Calculated properties

With DD-RSH-CAM, we obtain for Ag at an interstitial site in molybdenite (MoS2) (P6_3/mmc) (remark: this charge state isn't settled) a distance from the Ag atom to its nearest neighbour, S (charge -1) of 2.53 Å.